According to DD-RSH-CAM, Ni on V's site in Ag2VO2(AsO4) (P-1) has a transition level above valence band (+1/-1) of 1.09 eV, a transition level below conduction band (+1/-1) of 3.14 eV, a transition level above valence band (-1/-3) of 2.33 eV and a transition level below conduction band (-1/-3) of 1.90 eV.
At the r²SCAN+rVV10 with HSE06 band edges level, As incorporated on the S sublattice (AsS) in monoclinic In1 S3 Si1 (No. 12) (Wyck. 4i, x/a = 0.43, y/b = 0, z/c = 0.74) shows a unpaired electrons (charge +3) of 0.00, a unpaired electrons (charge +1) of 0.00, a unpaired electrons (charge 0) of 1 and a unpaired electrons (charge -1) of 0.00.
According to HSE06, the (010) surface plane of stibioclaudetite (SbAsO3) (terminated by AsO over SbO, from the bulk band edges) has an ionization potential of 6.3 eV.
According to r2SCAN, tetragonal ordered Zr0.5Ti1.5Cu(101) (No. 99) (terminated by half a plane of Cu over Cu and ZrTi and, on the other side, terminated by half a plane of Cu over 2 Ti) has a mean surface energy of 2.21 J/m² and a mean tensile surface stress averaged over directions of 2.1 N/m.
According to r2SCAN, rock salt chromium mononitride(210) (No. 225) (terminated by CrN over CrN) has a filled surface states above valence top of 0.27 eV and a tensile surface stress averaged over directions of 2.2 N/m.
According to HSE06, Ca on Hf's site next to N on O's site in monoclinic HfO2 (P21/c) has a net spin moment (charge +3) of 0 μB, a net spin moment (charge +2) of 1 μB, a net spin moment (charge +1) of 2 μB, a net spin moment (charge 0) of 1 μB, a net spin moment (charge -2) of 1 μB and a net spin moment (charge -3) of 0 μB.
At the DD-RSH-CAM level, Sm on Ag's site in AgCu2TaSe4 (P-42m) (remark: 4f levels left out) shows a transition level above valence band (+2/+1) of 1.03 eV, a transition level below conduction band (+2/+1) of 1.78 eV, a transition level above valence band (+1/0) of 1.91 eV, a transition level below conduction band (+1/0) of 0.91 eV, a transition level above valence band (0/-1) of 2.46 eV and a transition level below conduction band (0/-1) of 0.35 eV.
According to r²SCAN+rVV10, Ba2SrGe (Cmcm) has a layer thickness between outermost nuclei of 4.01 Å, a layer spacing in the crystal of 7.32 Å and a shortest contact between layers of 4.54 Å.
At the r²SCAN with HSE06 band edges level, a S self-interstitial (S(i)) in cubic ordered Cd0.25Zn0.75S (No. 215) (Δμ at the growth limit of lowest defect ΔHf) shows a formation energy with Fermi level at valence band top (charge +2) of 0.81 eV, a formation energy with Fermi level at valence band top (charge +1) of 1.32 eV, a formation energy with Fermi level at valence band top (charge 0) of 2.00 eV, a formation energy with Fermi level at valence band top (charge -1) of 5.08 eV and a formation energy with Fermi level at valence band top (charge -2) of 8.17 eV.
At the r2SCAN level, a neutral Sc monovacancy (VSc) in monoclinic P3 S1 Sc6 Se2 (No. 12) (Wyckoff 4i, x = 0.16, y = 0, z = 0.1, scandium-rich growth) shows a defect formation energy of 2.7 eV.
According to r²SCAN+rVV10 with HSE06 band edges, F incorporated on the Te sublattice (FTe) in orthorhombic ordered Mg0.5Cd0.5Te (No. 26) (2a position with (x, y, z) = (0, 0.16, 0.63)) has a zero phonon line (electron capture at charge 0) of 1.28 eV, a relaxation energy (electron capture at charge 0) of 1.23 eV, a mean phonon energy (electron capture at charge 0) of 9 meV, a lower bound on the Huang Rhys factor (electron capture at charge 0) of 132.7 and a classical barrier to nonradiative capture (electron capture at charge 0) of 0.00 eV.
At the r2SCAN level, the (100) surface of Eu2BiS4 (Pnma) (ending in Eu over S and, on the other side, ending in S over Eu) shows a mean surface energy of 0.77 J/m² and a mean tensile surface stress averaged over directions of -0.5 N/m.
According to r²SCAN with HSE06 band edges, Al incorporated on the Si sublattice (AlSi) in monoclinic Be1 Na2 O4 Si1 (No. 14) (Δμ at the growth limit of lowest defect ΔHf) (remark: further charges may be stable) has a formation energy with Fermi level in mid gap of 0.20 eV.
According to r2SCAN, orthorhombic Au5 V1(001) (No. 65) (terminated by half a plane of Au over VAu2) has an outer atoms move out from slab middle (Au) of -0.23 Å.
At the r²SCAN+rVV10 level, the (110) surface of Sr3GeO (Pnma) (ending in half a plane of Sr4Ge2 over Sr, from the bulk band edges) shows an ionization potential of 2.4 eV.
According to r2SCAN, monoclinic C3 Hf2 Nb2(100) (No. 12) (terminated by half a plane of C over Hf) has a work function of 5.0 eV.
At the r2SCAN level, cubic In3 La1(100) (No. 221) (terminated by LaIn over 2 In) shows a work function of 2.8 eV.
According to HSE06, the (10-1) surface of Ca2ZnAsN (P21/m) (ending in As over CaZn, from the bulk band edges) has an electron affinity of 2.3 eV.
According to HSE06, diffusion of Te-site Cl via Te vacancies in zinc blende cadmium telluride (No. 216) (charge state +3) (remark: The guest and the vacancy have formal charges of one sign, so they may repel, and be kept together only by the definition; The lowest form's or the saddle's largest moves, in the smaller cell and then in HSE06, add up to over 0.8 Å, so HSE06's value is less sure) has a migration barrier (in all three dimensions) of 1.10 eV and a top of the highest hop in which the guest moves of 0.40 eV.
According to HSE06, Sr incorporated on the Ag sublattice (SrAg) in delafossite silver aluminum oxide (No. 166) has a transition level above valence band (+1/0) of 2.73 eV and a transition level below conduction band (+1/0) of 0.07 eV.
According to HSE06, a defect pair of Bi at a substitutional site and P at a substitutional site (BiSi–PSi) in silicon-I has a transition level above valence band (+2/+1) of 0.59 eV, a transition level below conduction band (+2/+1) of 0.55 eV, a transition level above valence band (+1/0) of 0.63 eV and a transition level below conduction band (+1/0) of 0.51 eV.
At the r2SCAN level, tetragonal Ag1 Cu1 Ga2 Se4(102) (No. 82) (terminated by Se over AgCuGa2Se2, from the bulk band edges) shows an electron affinity of 4.7 eV.
At the r²SCAN with HSE06 band edges level, Mg on Li's site in Li3NbO4 (I-43m) (in the growth that favours it most) (remark: further charges may be stable) shows a formation energy with Fermi level at valence band top (charge +1) of -3.76 eV and a formation energy with Fermi level at valence band top (charge 0) of 0.56 eV.
At the r2SCAN level, orthorhombic Mo1 W5(001) (No. 65) (terminated by W2Mo over 3 W and, on the other side, terminated by 3 W over W2Mo) shows a mean surface energy of 3.45 J/m² and a mean tensile surface stress averaged over directions of 4.3 N/m.
At the r2SCAN level, the (02-21) surface of Li2(BH4)(NH2) (R-3) (ending in H over 2 H) shows a surface energy of 0.2 J/m².
According to r2SCAN, hexagonal Sc1 Sn2 Y1 Zn2(10-10) (No. 194) (terminated by ZnSn over YSc) has a surface energy of 1.4 J/m².
According to HSE06, Cl migration by the vacancy mechanism in RbCl (rock-salt, charge +1) has a migration barrier (one hop, over the shortest distance, 4.68 Å) of 0.62 eV.
At the r2SCAN level, tetragonal Ca1 Rh2 Sn2(101) (No. 129) (terminated by half a plane of Ca over RhSn) shows a surface energy of 1.1 J/m².
At the r²SCAN with HSE06 band edges level, Ca incorporated on the Li sublattice (CaLi) in antifluorite lithia (Δμ at the growth limit of lowest defect ΔHf) shows a formation energy with Fermi level in mid gap of 2.00 eV.
According to r2SCAN, orthorhombic Ca1 O3 Rh1 (No. 63) has a nearest neighbours (Rh–O) of 1.97 Å and a nearest neighbours (Ca–O) of 2.30 Å.
According to r²SCAN with HSE06 band edges, an O self-interstitial (O(i)) in hexagonal strontium aluminate (No. 173) (Δμ at the growth limit of lowest defect ΔHf) (remark: further charges may be stable) has a formation energy with Fermi level at valence band top (charge 0) of 2.31 eV, a formation energy with Fermi level at valence band top (charge -1) of 4.82 eV and a formation energy with Fermi level at valence band top (charge -2) of 7.81 eV.
At the r²SCAN+rVV10 level, the (10-2) surface plane of monoclinic SnPO3F (tin(II) monofluorophosphate) (No. 14) (terminated by F (out of OF) over O (out of OF) and O) shows a surface energy of 0.4 J/m².